First-principles data

According to r2SCAN, Re diffusion along the Σ5 (310)[001] symmetric tilt grain boundary in bcc Mo (remark: this method missed its lab check) has a relative stability of substitutional Re (energy above the lowest-energy Re state there) of 0.00 eV and an energy penalty for Re as an interstitial or interstitialcy relative to its most stable state there of 1.97 eV.